{"formula": "BiAl₀.₅Lu₀.₅O₃/KTa₀.₇₅Nb₀.₂₅O₃ heterojunction grown on K₀.₅Na₀.₅SbO₃(001)", "xc": "a dielectric-dependent hybrid + SOC", "remark": "this method failed a lab check: barrier for electrons", "conduction band step from the first layer to the second layer [eV]": -0.472}
{"formula": "BaTiO₃/KTaO₃ heterojunction grown on LaScO₃(001)", "xc": "a dielectric-dependent hybrid + SOC", "remark": "this method failed a lab check: barrier for electrons", "conduction band step from the first layer to the second layer [eV]": 0.259}
{"formula": "InGaAs (In content 56.25%)/In₀.₅₆₂₅Al₀.₄₃₇₅As₀.₈₁₂₅Sb₀.₁₈₇₅ heterojunction grown on InP(001)", "xc": "HSE06 + SOC", "conduction band step from the first layer to the second layer [eV]": 0.474, "valence band step from the second layer to the first layer [eV]": -0.0473, "computed energy gap of the first layer [eV]": 0.601, "computed energy gap of the second layer [eV]": 1.03}
{"formula": "In₀.₈₁₂₅Ga₀.₁₈₇₅As₀.₈₇₅P₀.₁₂₅/In₀.₆₈₇₅Al₀.₃₁₂₅As₀.₅P₀.₅ heterojunction grown on InP(001)", "xc": "HSE06 + SOC", "conduction band step from the first layer to the second layer [eV]": 0.560, "valence band step from the second layer to the first layer [eV]": 0.351, "computed energy gap of the first layer [eV]": 0.542, "computed energy gap of the second layer [eV]": 1.45}